When the (11-22)[1-100] symmetric tilt grain boundary in hcp Zr is calculated with DFT (r2SCAN) (remark: a lower structure may exist), the minimum Zr-Zr distance is 3.03 angstrom.